DFT results

## Ag2PtI3Br [Amm2]
r²SCAN results
lowest zone-center optical phonon frequency (negative if imaginary): -60.45 cm⁻¹

## Y2CoPt3Si4 [P-4m2]
SevenNet-0 (machine-learned potential) results
lowest zone-center optical phonon frequency (negative if imaginary): 53.13 cm⁻¹

## Ga5Al2As4Bi3 [R3m]
PET-OMAD-S (machine-learned potential) results
lowest zone-center optical phonon frequency (negative if imaginary): 22.17 cm⁻¹

## CrRh2 [I4/mmm]
GGA-PBEsol results
lowest zone-center optical phonon frequency (negative if imaginary): 135.0 cm⁻¹

## SrAl2ZrO6 [R32]
GGA-PBEsol results
lowest zone-center optical phonon frequency (negative if imaginary): -220.0 cm⁻¹

## C8H10 [Pbca], -4.5% biaxial strain parallel to (100)
r²SCAN+D3(BJ) results
lowest zone-center optical phonon frequency (negative if imaginary): 20.97 cm⁻¹

## CaCoAuSi2 [I-4m2]
SevenNet-0 (machine-learned potential) results
lowest zone-center optical phonon frequency (negative if imaginary): 58.78 cm⁻¹

## A15 V3Pb [Pm-3n]
DFT-LDA results
lowest zone-center optical phonon frequency (negative if imaginary): 66.83 cm⁻¹

## Sr4PdAg3 [R-3m]
HSE results
lowest zone-center optical phonon frequency (negative if imaginary): 43.49 cm⁻¹

## WRu4Al3 [I4/mmm]
GGA-PBEsol results
lowest zone-center optical phonon frequency (negative if imaginary): 131.9 cm⁻¹

## Fe5PtPdNi3 [Amm2]
PET-OMat-S (machine-learned potential) results
lowest zone-center optical phonon frequency (negative if imaginary): 94.40 cm⁻¹

## Fe8Pd3Pt2Ni3 [Amm2]
SevenNet-0 (machine-learned potential) results
lowest zone-center optical phonon frequency (negative if imaginary): 48.05 cm⁻¹

## InSeO3Cl [P2_1/m]
SevenNet-0 (machine-learned potential) results
lowest zone-center optical phonon frequency (negative if imaginary): 49.77 cm⁻¹

## PdTe [Fm-3m], +1.5% biaxial strain parallel to (001)
WC results
lowest zone-center optical phonon frequency (negative if imaginary): 123.7 cm⁻¹

## ScBN2 [P3m1]
PET-MAD-S 1.6 (machine-learned potential) results
lowest zone-center optical phonon frequency (negative if imaginary): -173.4 cm⁻¹

## C2H4O2SSe [Pc], under 1.5 GPa
rVV10 results
lowest zone-center optical phonon frequency (negative if imaginary): 37.28 cm⁻¹

## Y3FeIn [Pm-3m]
PET-OMat-S (machine-learned potential) results
lowest zone-center optical phonon frequency (negative if imaginary): 46.81 cm⁻¹

## LuFeSi [Cmcm]
PET-OMat-S (machine-learned potential) results
lowest zone-center optical phonon frequency (negative if imaginary): 95.11 cm⁻¹

## MgTa3Fe8 [R3m]
MACE-MPA-0 (machine-learned potential) results
lowest zone-center optical phonon frequency (negative if imaginary): 75.58 cm⁻¹

## Ti4GaC2O [P-6m2]
MACE-MPA-0 (machine-learned potential) results
lowest zone-center optical phonon frequency (negative if imaginary): 78.01 cm⁻¹

## Na4UO5 [I4/m], [001] axis strained uniaxially by +1.5%
GGA-PBEsol results
lowest zone-center optical phonon frequency (negative if imaginary): 113.0 cm⁻¹
direction-averaged optical dielectric constant: 3.521
directionally averaged long-wavelength refractive index: 1.877
birefringence (n_e − n_o): 0.108

## UZnGa [P63/mmc]
r²SCAN results
remark: doubtful
lowest zone-center optical phonon frequency (negative if imaginary): 48.03 cm⁻¹

## Ta5Co4Mo [P4/mmm]
HSE results
lowest zone-center optical phonon frequency (negative if imaginary): 32.91 cm⁻¹

## Al5PtCo2 [I4/mmm]
HSE results
lowest zone-center optical phonon frequency (negative if imaginary): 51.71 cm⁻¹